When LiBaBiICl5 in P1 is calculated with PET-OMat-S (machine-learned potential), the volume is 33 Å³/atom.
When monoclinic C18H10Br2N2O4 in #14 (under 0.5 GPa) is calculated with rVV10 (remark: doubtful: the cell's symmetry or starting geometry may have kept it from a lower structure), the lowest optical phonon at the zone centre (negative if imaginary) is 26.50 cm⁻¹.
We ran DFT (PBEsol) on orthorhombic TaRh2Co in #40 and found that its formation energy is -0.5 eV/atom.
We ran DFT (r2SCAN) on orthorhombic W2Co2Ni3 in #65 (120° spin spiral) (remark: doubtful) and found that its energy relative to the parallel start is 283.3 meV per Co atom.